Computed values

compound; symmetry; functional; result
Cs2PbCrCl6; I4/m, No. 87; r2SCAN+U+rVV10; electron band mass 6.10 m₀
SmMn4Co8; I4/mmm; r²SCAN; "Sm site magnetic moment without 4f moments -0.30 μB; Mn site magnetic moment without 4f moments 3.14 μB"
Y7Co2S2; Imm2, No. 44; r²SCAN; "V_zz(Co) 5.32 ×10²¹ V/m²; η_Q(Co) 0.34; magnitude of e²qQ/h at the Co site 54.0 MHz; highest NQR transition frequency for Co 11.4 MHz"
SmRh2Ge2; I4/mmm, No. 139; r²SCAN; E_form -1.0 eV atom⁻¹
Y6AuS5; C2/m; r²SCAN; "shear modulus 50.4 GPa; elastic modulus (E) 127 GPa; Poisson's ratio ν 0.26; density ρ 5.60 g/cm^3; inverse volume compressibility 86.7 GPa; A_U 0.98"
Y3BiO7; P-1, No. 2; r2SCAN shifted to the HSE06 gap; "static refractive index n(0) 2.05; high-frequency dielectric constant 4.18; n(589 nm) 2.11; long-wavelength birefringence 0.079; refractive-index anisotropy at 589 nm 0.088; Abbe coefficient 19"
Sr2P4O12·6H2O; P-1; r2SCAN + spin-orbit coupling; "spin splitting ΔE_VB 0.00 meV; linear-in-k valence-band spin-splitting parameter 0.00 eV Å; conduction-electron spin splitting 0.00 meV; linear spin-splitting coefficient of the conduction band 0.00 eV Å"
Y2Te4O11; C2/c, No. 15; HSE; calculated VBM–CBM gap 4.6 eV
Rb2NaTiOF5; I4mm; r²SCAN; "Rb 4p orbital occupancy per atom 6.0; normalized first moment of the occupied Rb 4p projected density of states about the VBM -7.70 eV; Ti 3d orbital occupancy per atom 1.9; normalized first moment of the occupied Ti 3d projected density of states about the VBM -2.44 eV; O 2p orbital occupancy per atom 4.8; normalized first moment of the occupied O 2p projected density of states about the VBM -0.38 eV"
Sr8AsP3Br4; R-3m; r2SCAN+rVV10 shifted to the HSE06 gap; "n_⊥c (λ = 589 nm) 2.60; refractive index for 589 nm light polarised parallel to the c-axis 2.48"
Zn3GaAl; P6_3mc, No. 186; r²SCAN; "Zn 3d orbital occupancy per atom 10; band center ε_3d − E_F of occupied Zn states -7.93 eV; Ga 4s orbital occupancy per atom 1.3; band center ε_4s − E_F of occupied Ga states -6.00 eV; Ga 4p orbital occupancy per atom 2.5; band center ε_4p − E_F of occupied Ga states -4.60 eV"
KH2PO3S; Cm, No. 8; r²SCAN; "mean Bader charge on potassium atoms 0.88 e; mean Bader charge on hydrogen atoms 0.67 e; mean Bader charge on phosphorus atoms 3.42 e; mean Bader charge on oxygen atoms -1.50 e; mean Bader charge on sulfur atoms -1.14 e"
Mg(BF4)3; P6_3/m, No. 176; r2SCAN+rVV10; "V_zz(Mg) -1.23 ×10²¹ V/m²; η_Q(Mg) 0.00; magnitude of e²qQ/h at the Mg site 5.91 MHz; highest NQR transition frequency for Mg 1.77 MHz; V_zz(B) -0.44 ×10²¹ V/m²; η_Q(B) 0.84"
Cs4CaMg3F12; R-3m, No. 166; r²SCAN; "ratio of bulk modulus to shear modulus 1.92; longitudinal sound velocity v_L 4.46 km/s; v_t 2.47 km/s; mean sound velocity v_m 2.76 km/s; Debye characteristic temperature 320 K; κ_ph,min 0.80 W m⁻¹ K⁻¹"
LiAc2BiS5; Cmc2_1, No. 36; r²SCAN; "E_hull 9 meV per atom; E_coh 4.63 eV atom⁻¹; density ρ 6.26 g/cm^3; DFT+SOC formation energy -1.738 eV atom⁻¹"
MgCrRu2; P4/mmm, No. 123; r²SCAN; "real part ε_1 of the complex permittivity for 633 nm light -1.9; imaginary part of the dielectric function at 633 nm 38"
Li2Ta2Ir2GaAl; P-4m2, No. 115; r²SCAN; "Ir–Al nearest-neighbor distance 2.64 Å; Li–Ga nearest-neighbor distance 2.64 Å; Li–Ta nearest-neighbor distance 2.64 Å; Ta–Ir nearest-neighbor distance 2.64 Å"
PdAu2Sb4; C2/m, No. 12; r²SCAN; "elastic stiffness C44 24.1 GPa; elastic stiffness C55 24.4 GPa; elastic stiffness C66 31.3 GPa; elastic stiffness C15 6.4 GPa; elastic stiffness C25 1.1 GPa; elastic stiffness C35 -7.1 GPa"
Ag5AuF8; I-4, No. 82; r²SCAN; inverse volume compressibility 48.4 GPa
MnMo2O8; P-1, No. 2; r2SCAN+U+rVV10; "elastic stiffness C11 126 GPa; elastic stiffness C12 46.0 GPa; elastic stiffness C13 15.3 GPa; elastic stiffness C22 219 GPa; elastic stiffness C23 16.6 GPa; elastic stiffness C33 37.7 GPa"
RbBeGaBr4; P2_1/m, No. 11; r2SCAN+rVV10; "conduction-band density-of-states effective mass 1.1 m₀; effective density of states in the conduction band at room temperature 3e+19 cm⁻³; energy offset of the second conduction band from the first 0.08 eV; effective mass (holes) 1.4 m₀; m_h* (DOS) 2.6 m₀; effective valence band density of states (300 K) 1e+20 cm⁻³"
LaPr2N3; Immm; r2SCAN shifted to the HSE06 gap; "static refractive index n(0) 3.65; high-frequency dielectric constant 13.3; n(589 nm) 2.64; long-wavelength birefringence 0.021; refractive-index anisotropy at 589 nm 0.018; absorption threshold for vertical transitions at α = 1 μm⁻¹ 0.68 eV"
V2RhPd; P4/mmm, No. 123; r²SCAN; "intensity reflection coefficient at 450 nm 63 %; intensity reflection coefficient at 550 nm 62 %; intensity reflection coefficient at 633 nm 65 %; intensity reflection coefficient at 650 nm 65 %"
Rb2KTiOF5; I4mm, No. 107; r²SCAN; calculated VBM–CBM gap 4.7 eV